Computed values

| Formula | Space group | Case | expt. | Functional | Remark | Result |
|---|---|---|---|---|---|---|
| YbC6 | P6_3/mmc | neutral C monovacancy, cell size N_atoms = 56 | - | DFT-PBEsol | - | mean outward shift of the defect site's first shell of neighbours 0.066 Å; largest shift of a host atom 1.057 Å |
| CoCu2 | I4/mmm | - | - | DFT-PBEsol | - | magnetic moment 0.5 μB/atom |
| AlIn5PAs5 | Pm | - | - | PET-MAD-S 1.6 (machine-learned potential) | - | shear modulus (Hill average) 27.56 GPa; Young's modulus (Hill average) 71.53 GPa; highest zone-centre vibration of the computed cell 357.1 cm⁻¹; energy of mixing from In6PAs5 and Al6PAs5 in the Pm structure 12.77 meV/atom; Poisson's ratio (Hill average) 0.298; Vickers hardness (empirical estimate) 4.162 GPa |
| chalcopyrite CdSnAs2 | I-42d | (110) surface, 6.5 Å film | CdSnAs2 (I-42d): electron affinity = 4.9 eV | DFT-PBEsol | - | electron affinity 4.7 eV |
| Zn2PI | R3m | sheet, 2 layers | - | PBE+D3(BJ) | - | mean distance to the nearest neighbour 2.406 Å; height between the outermost atoms 10.94 Å; mean spacing of the layers 7.122 Å |
| Mo2Te3S | Cm | sheet, 3 layers | - | DFT-r2SCAN | - | computed smallest direct gap 0.373 eV |
| ilmenite-type LiNbO3 | R-3 | (10-11) surface, 17.3 Å film | - | vdW-DF2 | doubtful: it includes the strain energy of another functional's geometry | surface energy 0.9 J/m2 |
| LaRhSi3(100) surface | I4mm | 4.2 Å thick film | - | optB88-vdW | doubtful | density of states within about 0.2 eV of the Fermi level 0.712 states/eV per atom |
| Cd2NF(11-20) surface | R-3m | 6.9 Å thick film | - | DFT-PBEsol | - | surface energy 1.0 J/m2 |
| Ir2Pd3 | Immm | (001) surface, 20.3 Å film | - | vdW-DF-cx | - | work function 4.9 eV |
| ordered YTiGe0.5Si0.5 | P4mm | Al substituting for Ge, substituted fraction x = 1/4 | - | DFT-PBE | - | density of states within about 0.4 eV of the Fermi level 1.093 states/eV per atom |
| geikielite (magnesium metatitanate) | R-3 | Al substituting for Mg, substituted fraction x = 1/8 | - | SCAN | - | net spin moment of the cell 1 μB; largest spin moment on one atom 0.149 μB |
| ordered Hg0.5Zn0.5S0.5Se0.5(11-20) surface | P3m1 | 8.1 Å thick film | - | DFT-r2SCAN | - | mean distance to the nearest neighbour 2.373 Å; distance between the film's outermost nuclei 6.632 Å; shortest distance between two atoms 2.251 Å |
| WTi5C6 | C2/m | - | - | DFT (LDA) | - | computed band gap 0.0 eV |
| monoclinic KO3Cl | P21/m | (010) surface, 11.2 Å film | - | DFT-r2SCAN | - | electron affinity 1.3 eV |
| HgCd2S2Se | P3m1 | - | - | MACE-MPA-0 (machine-learned potential) | - | volume 28 Å³/atom |